Computed values

| Compound | Method | Relative total energy (P4/mbm phase taken as zero) [meV atom⁻¹] |
|---|---|---|
| tausonite (SrTiO$_3$) | PBE | 0.050 |